Formula & Symmetry & System & Functional & Remark & Result \\
\hline
InGa$_2$BSb$_4$ & Pm, no. 6 & biaxial ε$_∥$ = +3%, (001) plane & MS-B86bl & doubtful: the average over energy may be far from the value at the Fermi level itself, and can even change the other way & density of states within about 0.2 eV of the Fermi level 0.069 states/eV per atom \\
Hf$_2$CAs & R3m, no. 160 & - & PET-MAD-S 1.6 (machine-learned potential) & - & elastic constant C44 135.0 GPa; Poisson's ratio (Hill average) 0.205; longitudinal speed of sound in a polycrystal 5.153 km/s; transverse speed of sound in a polycrystal 3.139 km/s; elastic Debye temperature 412.3 K \\